First-principles data

compound & space group & system & theory & remark & result \\
\hline
monoclinic HfO2 & P21/c & F on O's site next to In on Hf's site, charge -2, on the O site with 3 Hf at 2.04 to 2.14 Å & DFT-r2SCAN & - & average Bader charge of 2 Hf atoms 2.2 Å from the defect center 2.56 e; q$_{Bader}$(O) for one atom 2.5 Å from the defect center -1.26 e; average Bader charge of 2 O atoms 2.7 Å from the defect center -1.35 e; average Bader charge of 2 O atoms 2.8 Å from the defect center -1.31 e; q$_{Bader}$(O) for one atom 2.9 Å from the defect center -1.26 e; q$_{Bader}$(O) for one atom 3.0 Å from the defect center -1.32 e \\
MoSi2 & I4/mmm & Hf on Mo's site & DFT-r2SCAN & - & net Bader charge of hafnium 1.19 e; Hf site moment, m(Hf) 0 μB; V$_{rel}$ 6.7 Å3; nearest Hf–Si separation 2.63 Å; nearest Hf–Mo separation 3.22 Å \\
hydroxylated monoclinic ZrO$_2$ (001) facet with 7.5 μ-OH groups per nm² & - & Hf atom (in Cl2HHfO; bonded to O and 2 Cl, and to 3 O of the surface) of the adsorbed product of the step O-HfCl3* + H2O → O-HfCl2(OH)* + HCl (earlier: HfCl4 binds at O-H and loses Cl as HCl), θ = 0.93 nm⁻² & r2SCAN on r2SCAN+rVV10 geometries & the product may have lower forms & initial-state Bader charge of Hf (no core hole) 2.58 e; Bader charge of Hf with the core hole (hole charge included) 2.68 e; adsorbate Bader electron gain in the core-hole state (overstates charge transfer) 0.42 \\
Ru$_2$Al$_3$ & I4/mmm & Hf replacing Al, energetically preferred site among the inequivalent ones & DFT-r2SCAN & - & net Bader charge of hafnium 1.62 e; Hf site moment, m(Hf) 0 μB; V$_{rel}$ 7.9 Å3; nearest Hf–Ru separation 2.70 Å; nearest Hf–Al separation 2.85 Å \\